When ordered Al₀.₁₂₅In₀.₈₇₅P₀.₃₇₅As₀.₂₅Sb₀.₃₇₅ (Pm, no. 6) is calculated with HSE06+D3(BJ) (remark: doubtful: it includes the strain energy of another functional's geometry), the mixing energy relative to In₈P₃As₂Sb₃ and Al₈P₃As₂Sb₃ in the Pm structure is -3.820 meV per atom.